According to PBEsol, a $\mathrm{S_{i}}$ center in baddeleyite (zirconia) (in the lowest-energy configuration along its migration path) (remark: a rival form or path lies close; not checked against measurements) has a lowest principal value of the defect elastic dipole, q = +2, Fermi energy at the valence-band maximum (expansion positive) of 6.7 eV, an intermediate principal double-force moment of the defect (elastic dipole, positive = expansive), charge +2, Fermi level at the top of the valence band of 10.3 eV and a largest elastic dipole eigenvalue at charge +2, Fermi energy at the valence-band maximum (positive if the lattice expands) of 18.2 eV.